Calculated properties

compound, symmetry, system, functional, remark, result
the aqueous reaction H2O2 + Ge(GeH3)(OGeH3)3 → H2O + Ge(OGeH3)4, -, "undissociated molecules at 1 mol/L in pure water, no explicit solvent", ωB97M-V/C-PCM//B3LYP-D4, checked against only a few measurements, ΔG_rxn at 25 °C -366.8 kJ/mol
hydrolytic cleavage of the Si–O bond in aqueous SiH3-OH, -, "3 further explicit waters, in pure water, associative path", LC-ωPBE-D3(BJ)/SMD//B3LYP-D4, this method missed its lab check, "Gibbs free energy of the reactant complex relative to the separated reactants at 25 °C 11.6 kJ/mol; Gibbs energy of the addition intermediate at 25 °C measured from the isolated reactants 90.5 kJ/mol; relative free energy of the product complex (PC) at 25 °C, with the sum of the isolated reactants set to zero 11.4 kJ/mol"
wurtzite AlN, P63mc, "Be on Al's site next to Sc on Al's site, charge 0, spin 1/2, about C1 symmetry, nucleus: Al with 4 N at 1.87 to 1.90 Å, 1.88 Å from the atom with the most spin, the higher in isotropic coupling's size of 2 such", HSE06, the isotropic part lacks core polarization, a_iso(²⁷Al) -27.7 MHz; axial part b of the aluminum-27 hyperfine interaction (A∥ = A_iso + 2b) 1.04 MHz
reaction Ni(dmap)2* → Ni(CH3N(CH3)CH2C(CH3)O)(dmap)* + H* on Al/Ni-terminated NiAl(110) precovered with 4.9 C2H5 per nm², -, "1.64 nm² cell, dmap: 1-dimethylamino-2-propoxide", optB88-vdW//rev-vdW-DF2, "the same calculation in rev-vdW-DF2 missed its lab check on clean surfaces' barriers; the barrier may be too high, as the path starts above the reactants' lowest state", reaction barrier measured from the adsorbed reactant 1.17 eV; energy of the activated complex relative to the reactant in the gas phase 0.07 eV
Pt(111)/w-AlN(0001)/Pt(111) capacitor in short circuit, -, "8 cation planes thick, fcc Pt strained to fit the film, abrupt single-domain model, with 2/3 N added for each outermost cation at its top interface, polarized away from the top interface, at the interface that the polarization points away from", r2SCAN+rVV10, not checked against measurements; an electrode reconstructed, area-normalised count of contacts from film nitrogen to electrode platinum 4.0 per nm²; d_min(N_film–Pt_electrode) 2.05 angstrom; average N(film)–Pt(electrode) bond length 2.05 angstrom
"OH/H-terminated Si(100)-(2×1) (one of each per dimer, all OH on the same side of the dimer row)", -, "I atom (bonded to Si of the surface; accepting an H bond from O) of reacted HI (split into I (on Si) and H (on Si)), coverage 0.85 per nm²", HSE06 ΔSCF on r2SCAN+rVV10 geometries, "not checked against measurements; the surface is metastable, as it has a lower form; other products may be lower", I 3d5/2 binding energy shift relative to I bonded to H in gas-phase HI -3.29 eV
bare MgO(100), -, "surface O atom (bonded to 4 Mg, and to Mo of the adsorbate; 0.5 Å above the adsorbate-free surface's top heavy atom) beside intact adsorbed MoF6, coverage 0.71 per nm²", r2SCAN ΔSCF on r2SCAN+rVV10 geometries, "its lab check passed, but had no case like this; a bond of the surface opens; less sure, as electrons probably drifted into a level that the hole pulls down", binding energy Eb of the oxygen 1s level with respect to the vacuum level of the surface without adsorbates (calibrated to one measured line) 535.40 eV; oxygen 1s core-electron binding energy shift (ΔCEBE) from the same level in the substrate 1.53 eV; O 1s final-state shift vs. the substrate line -0.76 eV
zinc oxide (ZnO), -, "sodium replacing zinc neighboring sulfur replacing oxygen, charge +3, C1 but nearly Cs symmetry, local vibrational mode: the 2nd highest of 6 found about its light atoms, an asymmetric O-S-O stretch", HSE06 at r2SCAN's lattice, "its lab check passed, but had no case like this; further local modes may be missing", ω_harm 795 cm-1
reaction Ru(hfac)2(CO)2* → Ru(hfac)(CO)2* + hfac* on Ru(0001) precovered with 5.0 H per nm², -, "1.59 nm² cell, hfac: hexafluoroacetylacetonate", rev-vdW-DF2, this method missed its lab check on clean surfaces' barriers; the search may have missed a lower arrangement of the layer; the clean surface was searched harder than the layer; DFT didn't follow the whole path; the clean surface's value is doubtful; it binds differently on the clean surface, "TS energy shift, covered minus clean surface, gas-referenced -0.24 eV"
gallium-doped tetragonal Hf0.5Zr0.5O2 (space group P42/nmc) with Ga on 12.5% of its cation sites and compensating vacancies on 3.12% of its O sites, -, "clamped to the polar phase's (111) plane at -2% biaxial strain, in its own lowest orientation, one quasi-random Hf14Zr14Ga4O62 cell", LDA, "the same calculation in r2SCAN+rVV10 missed its lab check; the monoclinic phase is strongly distorted; the tetragonal cell is distorted, and is tetragonal only on average", energy relative to the monoclinic film -52.4 meV per formula unit
the reaction cyclo[CH(O)CHCHCH2CHCH]* + O* → cyclo[CH(O)CHCHCHCHCH]* + OH* on Ir(100), -, -, r2SCAN+rVV10//rev-vdW-DF2, the same calculation in rev-vdW-DF2 missed its lab check, ΔE‡ from the separately adsorbed reactants 1.03 eV
In2O3 (amorphous), -, "O atom (bonded to 4 In; 3.05 Å from the defect) at interstitial H (charge +1; as a hydroxyl; nearest metals In at 2.4 Å, In at 2.7 Å, In at 2.8 Å, In at 2.9 Å and In at 3.7 Å)", HSE06 on r2SCAN geometries, such values missed their lab check; a learned potential made the glass, C_Q(¹⁷O) -4.31 MHz